First-principles data

In4SSe in C2/m, +1% biaxial strain in the (001) plane
functional: HSE06
min. optical phonon freq. at Γ (imag. as negative): 37.86 cm⁻¹

fluorite-type nickel disilicide, biaxially strained by +0.75% in the (110) plane
functional: PBEsol
min. optical phonon freq. at Γ (imag. as negative): 299.5 cm⁻¹

MgS in P42/mnm
functional: PBEsol
min. optical phonon freq. at Γ (imag. as negative): 41.88 cm⁻¹
Tr(κL)/3 at 300 K: 14.62 W/m-K
κ_lat ⊥ c at 300 K: 13.18 W/m-K
c-axis κ_lat at 300 K: 17.50 W/m-K
directionally averaged lattice thermal conductivity at 300 K without isotope scattering: 15.01 W/m-K

InGaAl2N4 in C2/m
functional: HSE06
min. optical phonon freq. at Γ (imag. as negative): 148.5 cm⁻¹

TlF (thallium fluoride) in P4/nmm, no. 129
functional: vdW-DF3-opt2
min. optical phonon freq. at Γ (imag. as negative): 34.80 cm⁻¹

YAlO₃ (yttrium orthoaluminate) in P2₁/m, no. 11
functional: HSE06
min. optical phonon freq. at Γ (imag. as negative): 94.51 cm⁻¹

ordered Sn₀.₁₂₅Ge₀.₁₂₅Si₀.₇₅ in P-42m, no. 111, biaxially strained by -1.2% in the (001) plane
functional: r2SCAN
min. optical phonon freq. at Γ (imag. as negative): 90.69 cm⁻¹

InHBr in Immm
functional: GAM
min. optical phonon freq. at Γ (imag. as negative): 24.20 cm⁻¹
average ε∞: 3.926
polarization-averaged long-wavelength refractive index: 1.982

Ti₃Co₂Cu in P4/mmm, no. 123, biaxially strained by +1.5% in the (001) plane
functional: PBEsol
min. optical phonon freq. at Γ (imag. as negative): 76.92 cm⁻¹

Pb₃CdS₄ in C2/m, no. 12
functional: HSE06
min. optical phonon freq. at Γ (imag. as negative): 46.17 cm⁻¹

ordered Cs₀.₇₅Rb₀.₂₅Cl in Cmmm, no. 65
functional: PET-OMat-S (machine-learned potential)
min. optical phonon freq. at Γ (imag. as negative): 32.33 cm⁻¹

InAlPSb in P2221
functional: r2SCAN
min. optical phonon freq. at Γ (imag. as negative): 53.01 cm⁻¹

MgY₃O in Pm-3m, no. 221, in the MgSc₃O lattice
functional: MACE-MPA-0 (machine-learned potential)
min. optical phonon freq. at Γ (imag. as negative): 118.7 cm⁻¹

wurtzite beryllium telluride, under an applied pressure of 2 GPa
functional: r2SCAN
min. optical phonon freq. at Γ (imag. as negative): 69.13 cm⁻¹
Tr(κL)/3 at 300 K: 72.70 W/m-K
κ_lat ⊥ c at 300 K: 73.73 W/m-K
c-axis κ_lat at 300 K: 70.63 W/m-K
directionally averaged lattice thermal conductivity at 300 K without isotope scattering: 148.3 W/m-K

Na2HgSnS3Te in Cm
functional: r2SCAN
min. optical phonon freq. at Γ (imag. as negative): 32.76 cm⁻¹

Pb₂Mg₂SeSTe₂ in Pm, no. 6
functional: r2SCAN
min. optical phonon freq. at Γ (imag. as negative): 37.97 cm⁻¹

CaGa₂SiN₄ in I-42m, no. 121
functional: r2SCAN
min. optical phonon freq. at Γ (imag. as negative): 197.2 cm⁻¹
Tr(κL)/3 at 300 K: 23.31 W/m-K
κ_lat ⊥ c at 300 K: 24.70 W/m-K
c-axis κ_lat at 300 K: 20.52 W/m-K
directionally averaged lattice thermal conductivity at 300 K without isotope scattering: 23.73 W/m-K

Hf2Ti2SSe7 in P3m1
functional: rVV10
min. optical phonon freq. at Γ (imag. as negative): 16.62 cm⁻¹

La₂AuCu in Fm-3m, no. 225
functional: BEEF-vdW
min. optical phonon freq. at Γ (imag. as negative): 60.00 cm⁻¹

LiTl₄F₅ in I4/m, no. 87
functional: r2SCAN
min. optical phonon freq. at Γ (imag. as negative): 39.23 cm⁻¹
average ε∞: 4.142
polarization-averaged long-wavelength refractive index: 2.035

KLi₂F₃ in I4/mmm, no. 139
functional: HSE06
min. optical phonon freq. at Γ (imag. as negative): 93.48 cm⁻¹

TiTaCr₄ in F-43m, no. 216
functional: MACE-MPA-0 (machine-learned potential)
min. optical phonon freq. at Γ (imag. as negative): 120.7 cm⁻¹

BeCd2HgSe4 in Pmm2
functional: r2SCAN
min. optical phonon freq. at Γ (imag. as negative): 23.87 cm⁻¹
Tr(κL)/3 at 300 K: 1.695 W/m-K
directionally averaged lattice thermal conductivity at 300 K without isotope scattering: 1.713 W/m-K

rhombohedral aluminum carbide
functional: PBEsol
min. optical phonon freq. at Γ (imag. as negative): 167.7 cm⁻¹
Tr(κL)/3 at 300 K: 25.99 W/m-K
κ_lat ⊥ c at 300 K: 26.98 W/m-K
c-axis κ_lat at 300 K: 24.02 W/m-K
directionally averaged lattice thermal conductivity at 300 K without isotope scattering: 26.04 W/m-K

KRbMg₃GeP₄ in P2, no. 3, +2.4% uniaxial strain parallel to [001]
functional: PBEsol
min. optical phonon freq. at Γ (imag. as negative): 48.39 cm⁻¹

CoPd₂In₂ in P3m1, no. 156
functional: PBEsol
min. optical phonon freq. at Γ (imag. as negative): 95.87 cm⁻¹

Ba₃SrTa₂O₉ in P-3m1, no. 164
functional: HISS
min. optical phonon freq. at Γ (imag. as negative): -89.55 cm⁻¹

A15 V₃Al
functional: PET-OMat-S (machine-learned potential)
min. optical phonon freq. at Γ (imag. as negative): 96.53 cm⁻¹

SrZnO2 in Cmcm
functional: rigid-ion Morse (force field)
min. optical phonon freq. at Γ (imag. as negative): -38.92 cm⁻¹

VPt3 in Pm-3m, +1.5% uniaxial strain along [001]
functional: GAM
min. optical phonon freq. at Γ (imag. as negative): 122.1 cm⁻¹

KNaSnF6 in P312, on the lattice of KNaTiF6
functional: r2SCAN
min. optical phonon freq. at Γ (imag. as negative): 46.09 cm⁻¹
average ε∞: 1.856
polarization-averaged long-wavelength refractive index: 1.362
birefringence (ne − no): -0.013

ZnBe₄SSe₄ in I-4m2, no. 119
functional: r2SCAN
min. optical phonon freq. at Γ (imag. as negative): 72.58 cm⁻¹